Compound & Space group & Theory & Highest polar longitudinal frequency [cm-1] \\
\hline
Mg1 O8 P2 Sn1 & C2/m & r2SCAN meta-GGA & 1283 \\